Calculated properties

rev-vdW-DF2 gives a bilayer of α-In2Se3-type In2Te3 (fourfold side down) in AbBcA CbBaC stacking (sites lettered from the bottom, anions in capitals) (remark: not checked against measurements; rough, as the gap is nearly or fully closed; a layer's own planes slip at some shifts, so it may keep its form only by symmetry; sensitive to the choice of valence shells) an energy relative to AbBcA BaAcB stacking of -4.45 meV per unit cell and an interlayer spacing between the facing atomic planes of 3.107 Å.